Simulation summary

According to hybrid DFT (HSE06), kesterite CdCu2GeSe4 (space group I-4) has an energy at which optical absorption first reaches 10 per micrometre of 2.113 eV, an optical reflectance for 589 nm light of 27.67 %, a n at 589 nm of 3.146, an extinction coefficient k at 589 nm of 0.457, a n at 193 nm of 2.576 and an extinction coefficient k at 193 nm of 1.687.

According to DFT (r2SCAN), Ag2AsOF5 (space group Imm2) (+2% biaxial strain in the (001) plane) has an energy at which optical absorption first reaches 10 per micrometre of 5.677 eV, an optical reflectance for 589 nm light of 5.367 %, a n at 589 nm of 1.602, an extinction coefficient k at 589 nm of 0.026, a n at 193 nm of 1.726 and an extinction coefficient k at 193 nm of 0.268.

At the r2SCAN+D3(BJ) level, oxygen (space group P42/mnm) (at 4 GPa) shows an energy at which optical absorption first reaches 10 per micrometre of 6.077 eV, an optical reflectance for 589 nm light of 4.349 %, a n at 589 nm of 1.527, an extinction coefficient k at 589 nm of 0.000, a n at 193 nm of 2.052 and an extinction coefficient k at 193 nm of 0.574. As measured, O2 (solid) at ambient pressure has a refractive index of 1.25 (4 K).

At the hybrid DFT (HSE06) level, CaTiP2O8 (space group C2/m) (+3.6% biaxial strain in the (100) plane, other dimensions held) shows an energy at which optical absorption first reaches 10 per micrometre of 4.525 eV, an optical reflectance for 589 nm light of 8.417 %, a n at 589 nm of 1.817, an extinction coefficient k at 589 nm of 0.000, a n at 193 nm of 1.785 and an extinction coefficient k at 193 nm of 0.530.

According to MS0, LiBSe2 (space group I-42d) (-1% uniaxial strain along [001]) has an energy at which optical absorption first reaches 10 per micrometre of 4.472 eV, an optical reflectance for 589 nm light of 18.37 %, a n at 589 nm of 2.501, an extinction coefficient k at 589 nm of 0.000, a n at 193 nm of 2.990 and an extinction coefficient k at 193 nm of 2.121.

At the DFT (LDA) level, 4H-stannic sulfide (-2% uniaxial strain along [11-20]) shows an energy at which optical absorption first reaches 10 per micrometre of 2.478 eV, an optical reflectance for 589 nm light of 29.83 %, a n at 589 nm of 3.385, an extinction coefficient k at 589 nm of 0.262, a n at 193 nm of 2.368 and an extinction coefficient k at 193 nm of 2.585. Experimentally, unstrained SnS2 (P-3m1) has a refractive index of 2.16 (at 589 nm, least principal value).

According to hybrid DFT (HSE06), cadmium(II) selenide (space group I-43m) has an energy at which optical absorption first reaches 10 per micrometre of 2.951 eV, an optical reflectance for 589 nm light of 19.43 %, a n at 589 nm of 2.556, an extinction coefficient k at 589 nm of 0.212, a n at 193 nm of 1.709 and an extinction coefficient k at 193 nm of 1.687. Experimentally, CdSe (wurtzite, P63mc) has a refractive index of 2.55 (at 860 nm).

According to hybrid DFT (HSE06), LaCu2BiO2Se2 (space group Cmm2) (on the lattice of LaCu2BiO2Te2) has an energy at which optical absorption first reaches 10 per micrometre of 2.043 eV, an optical reflectance for 589 nm light of 32.03 %, a n at 589 nm of 3.508, an extinction coefficient k at 589 nm of 0.568, a n at 193 nm of 2.200 and an extinction coefficient k at 193 nm of 1.926.